Within RPBE, the (1-21) surface of Pd7Au4Hg (P-1) is found to have a surface energy of 0.82 J/m².